Sr2PdSn2O8 in C2/m; DFT-r2SCAN; conduction-band effective mass at 24° from the normal to the (001) plane 1.6 m_e; electron effective mass along a direction 4° from [101̄] 4.3 m_e; electron mass parallel to the b-axis 4.7 m_e
La2Cu4Sn3Ge in P-4m2; DFT-r2SCAN; average atomic basin volume of lanthanum from Bader analysis 23.0 Å3; average atomic basin volume of copper from Bader analysis 16.5 Å3; average atomic basin volume of tin from Bader analysis 24.5 Å3; average atomic basin volume of germanium from Bader analysis 21.4 Å3